formula  symmetry  system  method  remark  result
AlIn2GaTeSeS2  Pm  -  PET-OMAD-S+D3(BJ) (machine-learned potential)  -  cell volume per atom 22.2 Å3/atom
(0 0 1)-oriented SrGeSe3 surface  C2/m, No. 12  9.4 Å thick film  MS-B86bl  -  E_vac − E_VBM 5.11 eV
(1 1 0)-oriented TaNb6Ru7 surface  C2/m, No. 12  8.5 Å thick film  r2SCAN  -  average nearest-neighbor distance ⟨dNN⟩ 2.579 Å; geometric slab thickness excluding atomic radii 7.689 Å; minimum distance between any two atoms 2.476 Å
MgCu2SiSe4  Pmn21  In substituting for Si, 1 in 4  PBEsol  -  substitution energy 0.31 eV
In3AlP2As2  P3m1, No. 156  neutral P-on-Al antisite, 32-site supercell, all Δμ = 0 relative to the elemental phases  r2SCAN  -  E_form 2.86 eV
LiVSe2  R3m  Sn substituting for V, 1 in 7  PBEsol  doubtful: the moment doesn't fit the electron count, so bands are partly filled on this k-mesh  net spin magnetic moment per cell 0.778 μB; maximum local spin moment 0.163 μB
SrNi4SbAs2  P4/mmm, No. 123  neutral interstitial Sr, 32-site supercell, all Δμ = 0 relative to the elemental phases  r²SCAN+rVV10  -  E_form 2.67 eV
RhPtGe  F-43m, No. 216  -  PBEsol  -  bulk modulus K 211 GPa